{"compound": "TlFeO2", "space_group": "No. 146", "method": "r²SCAN", "net magnetic moment [μB per atom]": 0.0}
{"compound": "MgNi2Bi", "space_group": "No. 225", "method": "r²SCAN", "net magnetic moment [μB per atom]": 0.0}
{"compound": "SrGaSnH", "space_group": "No. 156", "method": "r²SCANh", "net magnetic moment [μB per atom]": 0.0}
{"compound": "YIn3Cl6", "space_group": "No. 146", "method": "PBE", "net magnetic moment [μB per atom]": 0.0}
{"compound": "3R-zirconium dichloride", "space_group": "No. 160", "method": "r²SCAN+rVV10", "net magnetic moment [μB per atom]": 0.0}
{"compound": "CeMg5As4", "space_group": "C2/m", "method": "PBE", "net magnetic moment [μB per atom]": 0.1}
{"compound": "LuRuCdH6", "space_group": "No. 160", "method": "PBEsol", "net magnetic moment [μB per atom]": 0.0}
{"compound": "Ca3Mn5O12", "space_group": "No. 146", "method": "r²SCAN", "net magnetic moment [μB per atom]": 0.0}